Computed values

[PBE] Heusler Mn2VAl (Fm-3m): density = 6.36 g/cm³, E_hull (compound itself excluded from the hull) = -36 meV per atom, cohesive energy = 4.45 eV atom⁻¹, D(EF) = 0.75 per eV per atom
[r2SCAN] Sr2CdPb (Fm-3m): compression modulus = 31 GPa
[HSE06] Ba2MgF6 (P-3m1): E_form = -3.89 eV atom⁻¹
[r²SCAN+rVV10] RbRh2Te2 (I4/mmm): average volume per atom = 25.7 Å³/atom
[r2SCAN] CaReO3 (Pnma): maximum atomic magnetic moment μ_max = 1.23 Bohr magnetons, magnetization = 0.00 T, ferromagnetic stabilization energy relative to the lowest competing magnetic order = -361.3 meV per magnetic atom
[r²SCAN+rVV10] magnesium hydroxide (Mg(OH)2) (C2): E_form = -1.86 eV atom⁻¹; vs lab value: Mg(OH)2 (P-3m1): formation enthalpy -924.2 kJ/mol (298 K, crystalline)
[r²SCAN+rVV10] LaAgAs2 (Imm2): average volume per atom = 22.5 Å³/atom
[r2SCAN] ScMnGa (P4/nmm): density = 5.22 g/cm³, cohesive energy = 3.84 eV atom⁻¹, D(EF) = 0.49 per eV per atom
[r2SCAN] potassium lutetium sulfide (KLuS2) (R-3m): density = 4.68 g/cm³, E_hull (compound itself excluded from the hull) = -185 meV per atom, cohesive energy = 4.91 eV atom⁻¹
[r2SCAN] Cu3SiTe3 (R-3): calculated bandgap energy = 0.79 eV
[r2SCAN] Sr2Co2O5 (Cc): density = 5.13 g/cm³, cohesive energy = 5.09 eV atom⁻¹
[r2SCAN] LiNdSeS (R3m): compression modulus = 43 GPa
[PBE] CsGaSe2 (I-4): calculated minimum direct band gap = 1.85 eV
[r2SCAN] Tl4Cu2Fe4O9 (P-1): E_form = -1.19 eV atom⁻¹
[PBE] MoNi8 (P-31m): net spin moment = 0.00 μB per atom
[derived from diffusion Monte Carlo on cohesion (with LDA's fixed nodes, against r²SCAN+rVV10)] 3R-zirconium dichloride: reduction in cohesive energy by diffusion Monte Carlo = 0.04 eV atom⁻¹
[diffusion Monte Carlo on cohesion (with LDA's fixed nodes)] CaMg5Te2O12 (P1): cohesive energy E_coh from diffusion quantum Monte Carlo = 4.62 eV atom⁻¹
[r²SCAN+U] Ag2CrF6 (C2/m): E_form = -2.05 eV atom⁻¹
[PBE] MnPdTe (F-43m): E_form = -0.19 eV atom⁻¹
[r²SCAN+rVV10] Li4Mn3CrO8 (R-3m): E_form = -2.23 eV atom⁻¹
[r²SCAN+D4] (CH3N2S)(SCN) (P1): average volume per atom = 14.2 Å³/atom
[r²SCAN+U] bismuth indate (BiInO3) (R3c): E_form = -1.62 eV atom⁻¹
[HSE06] Cu2InAlS4 (I-42m): calculated minimum direct band gap = 1.79 eV, density = 4.12 g/cm³, E_hull (compound itself excluded from the hull) = 4 meV per atom
[the learned potential PET-MAD, at its own relaxed structure and not DFT's] NaGaTi2O6 (Pmc21): volume V after geometry optimisation with a machine-learned force field = 10.17 Å³/atom, formation energy ΔEf with structures relaxed and evaluated by a machine-learned interatomic potential = -2.743 eV atom⁻¹, formation energy with respect to competing phases, with relaxations and energies from the same ML interatomic potential = 108 meV per atom
[r2SCAN] LiBe6H13 (P2_1/c): density = 0.77 g/cm³
[r2SCAN] RbNa3O2 (P4/nmm): net spin moment = 0.00 μB per atom
[HSEsol] β-BaZn2As2 (I4/mmm): calculated minimum direct band gap = 0.62 eV, density = 6.20 g/cm³, E_hull (compound itself excluded from the hull) = 25 meV per atom
[r²SCAN+rVV10] Sn2TaO2F5 (C2/c), spin-restricted: E_form = -2.70 eV atom⁻¹
[HSE06] KBS2O8 (P1): calculated bandgap energy = 7.50 eV
[PBEsol, Reuss's bound at 300 K] Na2CuAlP2 (Ibam): BR (300 K, PBEsol) = 45.4 GPa
[PBE] LiPdH (P4/mmm): E_form = -0.41 eV atom⁻¹
[HSEsol] BeGaBS4 (I222): E_form = -0.63 eV atom⁻¹